orthorhombic As3 B2 In2 Sb1 (Fmm2, orthorhombic) (pressure: 2 GPa) was studied in GGA-PBEsol (remark: doubtful: it relaxed to a cell whose proportions differ from the given one's by over 8%), where its volume equals 20.6 Å³/atom.
tetragonal Ti1 W1 (I4₁/amd, tetragonal) was studied in r²SCAN, where its a-axis length equals 4.500 Å, its c equals 6.358 Å, its density equals 11.95 g/cm3 and its mean nearest-neighbour distance equals 2.755 Å.